We ran PBEsol on a neutral fluorine monovacancy (V_F) (next to 1 Cu and 1 Ni) in CuF₆NiTl₂ (P4/mmm) (supercell of 30 atoms) (remark: not the ground state) and found that its N(E) within ~0.4 eV of EF is 0.238 states/eV per atom, its spin polarization ratio near the Fermi energy is 1.23 %, its cell spin magnetic moment is 4.5 Bohr magnetons and its largest on-site spin moment is 1.611 Bohr magnetons.

We ran r²SCAN on a substitutional lutetium impurity at the scandium site (Lu_Sc) (8-fold site) in Ge₃Sc₅ (P6₃/mcm) (1 of 20 replaced) and found that its N(E) within ~0.4 eV of EF is 0.564 states/eV per atom.

When neutral boron on the gallium site (B_Ga) in BGa₂Ru₂Y (P4/mmm) (supercell of 24 atoms) is calculated with PBEsol, the N(E) within ~0.4 eV of EF is 0.352 states/eV per atom.

We ran PBEsol on As substituting for Ir in IrAl3 (P63/mmc) (12.5% As) and found that its N(E) within ~0.4 eV of EF is 0.261 states/eV per atom.

We ran HSE06 on neutral titanium on the vanadium site (Ti_V) in MnTiV₂ (Immm) (supercell of 36 atoms) and found that its N(E) within ~0.4 eV of EF is 0.734 states/eV per atom.

We ran mBEEF on ordered Na₀.₁₂₅Li₀.₈₇₅ (Im3̄m) and found that its N(E) within ~0.4 eV of EF is 0.407 states/eV per atom.

When N substituting for O in NiRh2O4 (I41/amd) (1 in 16) is calculated with r²SCAN (remark: doubtful: the cell isn't fully relaxed), the N(E) within ~0.4 eV of EF is 0.247 states/eV per atom, the spin polarization ratio near the Fermi energy is -36.81 %, the cell spin magnetic moment is 8.995 Bohr magnetons and the largest on-site spin moment is 1.617 Bohr magnetons.

When neutral aluminum on the copper site (Al_Cu) (next to 4 Al, 2 Cu and 2 V) in Al₂Cu₅V (Pmmm) (supercell of 32 atoms) is calculated with r2SCAN+rVV10, the N(E) within ~0.4 eV of EF is 0.316 states/eV per atom, the cell spin magnetic moment is 0.000 Bohr magnetons and the largest on-site spin moment is 1.961 Bohr magnetons.

We ran PBEsol on a neutral indium monovacancy (V_In) in AgCu₄In (F4̄3m) (supercell of 24 atoms) and found that its N(E) within ~0.4 eV of EF is 0.344 states/eV per atom.

We ran HSE06 on a substitutional zirconium impurity at the hafnium site (Zr_Hf) in Hf₂NbPd₉ (P4/mmm) (1 of 4 replaced) and found that its N(E) within ~0.4 eV of EF is 0.582 states/eV per atom.

We ran PBEsol on CaLaSe₂ (P4/mmm) and found that its N(E) within ~0.4 eV of EF is 0.354 states/eV per atom, its Hill-averaged shear modulus GH is 35.76 GPa, its Young's modulus (Voigt–Reuss–Hill average) is 90.68 GPa, its elastic constant C11 is 110.7 GPa, its elastic constant C12 is 69.31 GPa and its elastic constant C13 is 17.69 GPa.

When Ni3GaTe2 (P63/mmc) is calculated with rev-vdW-DF2, the N(E) within ~0.4 eV of EF is 0.608 states/eV per atom.